Computed values

crystal & symmetry & system & method & remark & ΔE$_f$ [eV] \\
\hline
Au12Cu3Zn & P4/mmm & neutral Cu-on-Au antisite (site 5 of 5), 32-atom cell, from the pure elements & optPBE-vdW & doubtful: it includes the strain energy of another functional's geometry & -0.2 \\
CsBiSTe & R3m & neutral Cs vacancy, 28-atom cell, from the pure elements & r2SCAN+D3(BJ) & - & 3.3 \\
Hf$_2$S$_5$Se$_3$Zr$_2$ & P3m1, no. 156 & neutral S vacancy (VS) (site 2 of 5), 36-atom cell, from the pure elements & rVV10 & doubtful & 4.0 \\
Pt-Pd-Ag compound PtPd$_5$Ag$_4$ & P4/mmm, no. 123 & neutral Pt vacancy (VPt), 40-atom cell, from the pure elements & r2SCAN meta-GGA & - & 0.9 \\
Ti2NiAl & P4/mmm & neutral Ni vacancy, 32-atom cell, from the pure elements & MACE-MPA-0 (machine-learned potential) & - & 1.5 \\
Mn-Fe-Al compound MnFeAl$_2$ & Fm$\bar{3}$m, no. 225 & neutral antisite Fe on the Al sublattice (FeAl), 32-atom cell, from the pure elements & r2SCAN+rVV10 & - & 0.0 \\
NbS$_5$Se$_3$W$_3$ & P3m1, no. 156 & neutral antisite Nb on the W sublattice (NbW) (site 3 of 3), 36-atom cell, from the pure elements & HSE06+D3(BJ) & doubtful: it includes the strain energy of another functional's geometry & -1.0 \\
InCu$_3$O$_2$ (indium copper oxide) & Pccm, no. 49 & neutral antisite Cu on the In sublattice (CuIn), 24-atom cell, from the pure elements & SOGGA11 & doubtful: it includes the strain energy of another functional's geometry & 0.6 \\